r2SCAN+rVV10 predicts that a top Sc atom (originally bonded to 6 F) carrying 3 Me2amd (the surface has 3 F fewer; Me2amd = N,N'-dimethylacetamidinate) on ScF3(100) surface at a six-coordinate site (simulation cell with a 1.62 nm² cross-section parallel to the surface) (remark: a state may be metastable) has a Bader charge of the Sc atom of 2.10 e, a total Bader charge of the ligands of -1.69 e, an outward displacement of the Sc atom of 1.15 Å, a length of the Sc atom's shortest bond to the surface of 2.04 Å and a number of the Sc atom's remaining bonds to the surface of 3. r2SCAN+rVV10 predicts that a top Sc atom (originally bonded to 5 O) carrying 3 CH3COO (the surface has 3 H on its O atoms) on clean (111) surface of bixbyite Sc2O3 (simulation cell with a 1.67 nm² cross-section parallel to the surface) (remark: a state may be metastable) has a Bader charge of the Sc atom of 2.09 e, a total Bader charge of the ligands of -2.39 e, an outward displacement of the Sc atom of 0.10 Å, a length of the Sc atom's shortest bond to the surface of 1.93 Å and a number of the Sc atom's remaining bonds to the surface of 3.